Within rev-vdW-DF2, a bilayer of α-In2Se3-type Ga2S3 (fourfold side down) on α-In2Se3-type Ga2S3 (fourfold side up) in AcBbA CbBaC stacking (atomic planes listed from the bottom, A/B/C for anions and a/b/c for cations) (remark: not checked against measurements; sensitive to the choice of valence shells) is found to have an energy relative to AcBbA BaAcB stacking of -2.53 meV per unit cell and an interlayer spacing between the facing atomic planes of 3.112 Å.

Within HSE06-D3(BJ) on r2SCAN+rVV10 geometries, a bilayer of α-In2Se3 (fourfold side down) on α-In2Se3 (fourfold side up) in AcBbA CbBaC stacking (atomic planes listed from the bottom, A/B/C for anions and a/b/c for cations) (remark: not checked against measurements; sensitive to the layer spacing, which this method didn't relax) is found to have an energy relative to AcBbA BaAcB stacking of -10.75 meV per unit cell.